Computed values

Formula & Space group & System & Theory & Remark & Result \\
\hline
baddeleyite-type HfO$_{2}$ & - & substitutional F on the O site next to substitutional In on the Hf site (F$_{\mathrm{O}}$–In$_{\mathrm{Hf}}$), q = +1, S = 1/2, 3-fold coordinated O site with a mean Hf–O distance of 2.08 Å, approximate C1 symmetry & PBEsol on HSE06 geometries & - & total spin population on the F atoms 0.00 electrons; total spin population on the Hf atoms -0.04 electrons; total spin population on the In atoms 0.00 electrons; total spin population on the O atoms 1.04 electrons \\
ZnF$_{2}$(110) surface with one added formula unit of ZnF$_{2}$ & - & ligand transfer F* + SiHCl(CH3)2 → Cl* + SiHF(CH3)2, which hands Cl to the added Zn atom (originally bonded to 5 F), 1.65 nm² surface cell & transition-state theory on ωB97M-V//r2SCAN+rVV10 & r2SCAN+rVV10 missed its lab check on barriers; the products lie above the transition state & log10 of the rate constant (s⁻¹) from the adsorbed state at 150 °C 7.0; log10 of the rate constant (s⁻¹) from the adsorbed state at 250 °C 8.1; log10 of the rate constant (s⁻¹) from the adsorbed state at 350 °C 8.9 \\
pristine (0001) facet of β-phase Si$_{3}$N$_{4}$ & - & surface N atom (bonded to 3 Si, and to Hf of the adsorbate; level with the adsorbate-free surface's top heavy atom) beside reacted HfCp(NMe2)3 (split into C11H22HfN3 (on N and Si) and H (on N)), adsorbed at a surface density of 0.67 × 10¹⁴ per cm² & r2SCAN+rVV10 & the surface is metastable, as it has a lower form; other products may be lower & smallest bond length d(N–Si) 1.79 Å; max. N-Si bond distance 1.83 Å; distance from surface N to the bonded Hf atom of the adsorbate 2.34 Å \\
WCl$_{5}$ on unpassivated hexagonal La$_{2}$O$_{3}$(0001) & - & not dissociated, surface concentration 0.83E14 cm-2 & r2SCAN+rVV10 & - & length of the shortest adsorbate-to-surface Cl-La bond 3.13 Å; length of the shortest adsorbate-to-surface W-O bond 1.82 Å; maximum change in W–Cl bond length upon adsorption 0.231 Å \\
Si3H8 adsorbed on Si-terminated PtSi(011) (axes b < a < c) precovered with 3.8 CH2CHCH2 per nm² & - & surface cell area 1.58 nm² & r2SCAN+rVV10//rev-vdW-DF2 & the same calculation in rev-vdW-DF2 missed its lab check on clean surfaces & E$_{ads}$ (negative if bound) -0.49 eV; coverage-induced change in adsorption energy from the clean surface (positive if weaker) 0.03 eV \\
bare Rh(111) substrate & - & ordered monolayer of the carboxylic acid C8H8O2 (R-COOH → RCOO* + ½ H2, R = benzyl), molecular coverage 3.22 nm⁻², 1 per periodic cell & optB88-vdW on rev-vdW-DF2 geometries & this kind of calculation missed its lab check; such changes were mostly too negative; noisy by about 0.05 eV & ΔWF upon coating -1.16 eV \\
hydroxylated α-cristobalite SiO$_{2}$(101) (single silanols, 4.9 OH/nm²) & - & band of the wag of NH2 bonded to Hf and N (mixed with the bend of OH bonded to Hf and Si; one mode per cell) at the reacting site after the step O-HfCl3* + N2H4 → O-HfCl2(NHNH2)* + HCl (earlier: HfCl4 binds at O-H and loses Cl as HCl), cell area 1.6 nm² & rev-vdW-DF2 & not checked against measurements; the product may have lower forms & surface-normal component of the infrared intensity per cell 53 km/mol \\
slab model of the tetragonal Hf$_{0.5}$Zr$_{0.5}$O$_{2}$ (100) surface (P42/nmc, free-standing, 8 cation layers) & - & indexed using lattice parameters 3.6, 3.6 and 5.2 Å, alternating planes of hafnium and zirconium, uptake of 3 HF per 37 Å² cell on each face & LDA on r2SCAN+rVV10 geometries & not checked against measurements; the bare film is only metastable; it may have no barrier to the lower form; only metastable & binding energy per adsorbed HF relative to the pristine film (negative for favorable binding) -2.219 eV \\
Al$_{3}$Pt$_{2}$ & P$\bar{3}$m1, trigonal & freestanding 0.44-nm-thick (10$\bar{1}$0)-oriented thin film, 4 atomic planes, both outermost planes Al, [1$\bar{2}$10] transport at 300 K & r²SCAN & not checked against measurements; very sensitive to the Fermi level & G$_{ball}$/W (ΔE$_{F}$ = -0.2 eV) 1.54 G₀/nm; G$_{ball}$/W (ΔE$_{F}$ = -0.1 eV) 0.983 G₀/nm; G$_{ball}$/W (ΔE$_{F}$ = +0.1 eV) 4.06 G₀/nm; G$_{ball}$/W (ΔE$_{F}$ = +0.2 eV) 4.17 G₀/nm \\
monoclinic ZrO$_{2}$ & P2$_{1}$/c, monoclinic & substitutional Pt on the Zr site (Pt$_{\mathrm{Zr}}$), charge +1, spin 1/2, about C1 symmetry, nucleus: Zr with 7 O at 2.03 to 2.38 Å, 2.38 Å from the atom with the most spin & PBEsol on HSE06 geometries & not checked against measurements & ⁹¹Zr nuclear quadrupole coupling constant (NQCC) -40.0 MHz \\
Ga$_{2}$O$_{3}$ in the amorphous phase & - & O atom (bonded to 4 Ga; 3.76 Å from the defect) at interstitial H (charge +1; as a hydroxyl; nearest metals Ga at 2.4 Å, Ga at 2.4 Å, Ga at 2.6 Å, Ga at 2.7 Å and Ga at 3.4 Å) & r²SCAN & not checked against measurements; a learned potential made the glass; without the cell's charged background, about 0.2 eV higher per unit of positive charge; with the core hole its sign may differ & initial-state O 1s core-level binding energy shift relative to the O average in the defect-free film 0.04 eV; change in the atom's initial-state O 1s binding energy on introducing the defect 0.25 eV \\
reaction Mo(PhEt)2* → Mo(cyclo[C(CHCH3)CHCHCHCHCH])(PhEt)* + H* on Mo(321) precovered with 0.6 PhEt per nm² & - & 1.67 nm² cell, PhEt: ethylbenzene & optB88-vdW//rev-vdW-DF2 & the same calculation in rev-vdW-DF2 missed its lab check on clean surfaces' barriers; it binds differently on the clean surface & ΔΔE_TS (covered − clean, each vs. gas phase) 0.27 eV \\
gaseous butyrolactone & - & name: γ-butyrolactone & binary-encounter-Bethe (BEB) theory on G0W0 levels//ωB97X-D3(BJ) & this method missed its lab check & peak value of the total electron ionisation cross-section Q$_{ion}$ 12.3 Å² \\
3C-SiC & F$\bar{4}$3m, cubic & substitutional Ag on the Si site (Ag$_{\mathrm{Si}}$), spin-polarized, total moment 2 μB at charge state +1 and 3 μB at charge state 0 & r²SCAN & - & ΔQ (+1/0) 0.46 amu^½ Å; largest single-atom relaxation between charge states +1 and 0 0.03 Å \\
TiAl & P4/mmm & L10 structure, under a constant hydrostatic tension of 2 GPa, in tension along [001], other stresses relaxed, stress and strain counted from the hydrostatic state & r²SCAN & past the first instability in r2SCAN & enthalpy change ΔH at a tensile strain of 20% 223.5 meV per atom; enthalpy change ΔH at a tensile strain of 22.5% 277.5 meV per atom; enthalpy change ΔH at a tensile strain of 25% 335.4 meV per atom; enthalpy change ΔH at a tensile strain of 27.5% 396.5 meV per atom; enthalpy change ΔH at a tensile strain of 30% 459.9 meV per atom; enthalpy change ΔH at a tensile strain of 32.5% 524.9 meV per atom \\
ferroelectric orthorhombic (Pca2_1) Hf$_{0.5}$Zr$_{0.5}$O$_{2}$(111) sandwiched between short-circuited Rh(111) electrodes & - & 6 cation planes thick, ordered alloy, fcc Rh strained to fit the film, abrupt single-domain model, polarization counted from cubic fluorite, with 1/2 O removed and 1/2 F added for each outermost cation at its top interface, polarized toward the top interface, at the interface that the polarization points away from & r2SCAN+rVV10 & not checked against measurements & O(film)–Rh(electrode) contacts per unit interface area 11.0 per nm²; shortest O(film)–Rh(electrode) distance 1.98 Å; average O(film)–Rh(electrode) contact distance 2.19 Å; Zr(film)–Rh(electrode) contacts per unit interface area 17.7 per nm²; shortest Zr(film)–Rh(electrode) distance 2.91 Å; average Zr(film)–Rh(electrode) contact distance 3.44 Å \\
zinc-blende InP & F$\bar{4}$3m, cubic & substitutional Mg on the In site next to a P vacancy defect (Mg$_{\mathrm{In}}$–Vac$_{\mathrm{P}}$), most stable configuration of each charge state & r²SCAN & - & defect relaxation volume in charge state +2 at E$_{F}$ = E$_{VBM}$ 21.7 Å^3; relaxation volume ΔV$_{rel}$ of the +2 charge state, Fermi energy at the conduction band edge 49.1 Å^3; formation energy shift per percent of tensile biaxial (001) strain, q = +2, at E$_{F}$ = E$_{V}$ -84 meV/%; strain sensitivity of the defect formation energy under [110] uniaxial tensile stress, signed minimum over orientations (q = +2, Fermi level at VBM) -49 meV/%; upper limit over orientations of the formation energy vs. tensile strain slope, uniaxial stress along [110], charge +2, Fermi energy at the valence band edge -34 meV/% \\
W(110) surface carrying 4.7 adsorbed nitrogen atoms per nm², with no termination before adsorption & - & reaction NH3(g) → N(surface) + 3/2 H2(g), 0.85 nm² surface cell & rev-vdW-DF2//r2SCAN+rVV10 & r2SCAN+rVV10 missed its lab check & average reaction energy from zero to this coverage -1.14 eV \\
α-Ge & - & Bi substitutional next to a vacancy (Bi$_{\mathrm{Ge}}$–Vac$_{\mathrm{Ge}}$), at the measured lattice, charge -2, spin 1/2, about Cs symmetry, nucleus: Ge with 4 Ge at 2.45 to 2.46 Å, 4.24 Å from the atom with the most spin, mean of 2 alike & DD-PBE0 on HSE06 geometries & probably depends on the cell's size; sensitive to the k-mesh & spin density integrated over the atom's Voronoi cell 0.017 electrons \\
Sn substituting for Ni at the Σ9 (221)[1-10] symmetric tilt grain boundary in CsCl-type NiAl & - & substituting for Ni 2.8 Å from the boundary plane, one solute atom per 0.74 nm² & r²SCAN & not checked against measurements & energy of the segregated solute minus that of the solute on a substitutional site in bulk NiAl -1.21 eV \\
amorphous In-Ga oxide (In:Ga = 1:5) & - & Ga atom (bonded to 4 O; to 5 O without the defect; 2.95 Å from the defect) at an O vacancy with two H 4.2 and 7.2 Å away (charge +2; as one H on metal and a hydroxyl; the missing O was bonded to 3 Ga; the metals nearest to the vacant site are Ga at 1.9 Å, Ga at 2.2 Å, Ga at 2.3 Å, Ga at 3.0 Å and Ga at 3.0 Å) & r²SCAN & such values missed their lab check; a learned potential made the glass & nuclear quadrupole coupling constant C_Q of ⁷¹Ga 22.9 MHz; quadrupole asymmetry parameter η 0.84 \\
gaseous SeMe(OSiMe3) & - & name: methyl(trimethylsiloxo)selenium & ωB97M-V//ωB97X-D3(BJ) & not checked against measurements & vertical ionization potential 8.23 eV; adiabatic ionization energy (AIE) 7.70 eV; electron affinity (adiabatic) 0.72 eV; E(neutral) − E(anion) at the anion's equilibrium geometry 2.70 eV \\
Pt at the Σ11 (113)[1-10] symmetric tilt grain boundary in fcc Cu & - & substituting for Cu 1.2 Å from the boundary plane, one solute atom per 0.85 nm² & r²SCAN & this method missed its lab check & ΔE$_{seg}$ (bulk Cu substitutional reference, negative = exothermic segregation) 0.01 eV \\
perovskite BaTiO$_{3}$ with 1 Ga and 1 Ta both substituting for Ti per 8 formula units & - & lowest-energy configuration found, zero stress, space group Cm, pseudocubic axes with a ≤ b ≤ c & LDA & the same calculation in PBEsol on the r2SCAN+rVV10 structure missed its lab check & ε$_{∞}$ along a 5.95; high-frequency dielectric constant along b 5.95; electronic (ion-clamped) permittivity along c 5.90 \\